Computed values

| formula | symmetry | system | theory | surface energy averaged over both terminations [J/m²] | directionally averaged mean tensile surface stress f [N/m] |
|---|---|---|---|---|---|
| Ni31Si12 | P321 | (10-11) surface, ending in Ni over NiSi and, on the other side, ending in 2 Ni over NiSi | DFT-r2SCAN | 2.33 | 2.3 |
| Ni-Cu compound Ni3Cu | P4/mmm | (001)-oriented surface, Cu termination above Ni and, on the other side, Ni termination above Ni and Ni | DFT-r2SCAN | 2.08 | 2.0 |